Compound & Space group & Case & Method & Remark & Result \\
\hline
cubic SrSi2 & P4132, #213 & - & r²SCAN & without LO-TO splitting & top optical phonon 411 cm⁻¹ \\
monoclinic HfWV2S8 & P2/m, #10 & - & MACE-MPA-0 (machine-learned potential) & - & lowest optical phonon at the zone centre (negative if imaginary) 54.10 cm⁻¹ \\
tetragonal Fe3Co3Ga2C & P4mm, #99 & - & GGA-PBEsol & - & density of states within about 0.2 eV of the Fermi level 0.716 states/eV per atom; spin polarisation near the Fermi level -61.64 %; largest spin moment on one atom 2.457 μB \\
trigonal In5GaP6 & P3m1, #156 & - & PET-OMat-S (machine-learned potential) & - & elastic constant C44 28.27 GPa \\
orthorhombic Ge4S2SeTe & Pmm2, #25 & - & GGA-PBE & doubtful & mean electron mass 0.15 electron masses \\
tetragonal Pb2HfTiO6 & P4mm, #99 & - & SCAN & doubtful & mean electron mass 0.51 electron masses \\
In2GaYN4 & I-4 & - & SevenNet-l3i5 (machine-learned potential) & - & energy of formation -0.41 eV per atom \\
rhombohedral Ag4In4Se7S & R3m, #160 & in the unit cell of Ag4Bi4Se7S & HSE03 & doubtful: the step to a band edge, which was taken from another method's bands, may not hold here & computed band gap 0.00 eV \\
orthorhombic KAlHf2O6 & Amm2, #38 & - & GGA-PBEsol & - & mean electron mass 0.57 electron masses \\
monoclinic SiSe2 & C2, #5 & - & PBE+D3 & - & computed smallest direct gap 1.452 eV \\
monoclinic TaVMoSi6 & P2, #3 & under biaxial strain of -1.2% in the (001) plane & PET-OMat-S (machine-learned potential) & - & volume 13.5 Å³ per atom \\
tetragonal KLaZrO4 & P4/nmm, #129 & - & MACE-MPA-0 (machine-learned potential) & - & volume 16.5 Å³ per atom \\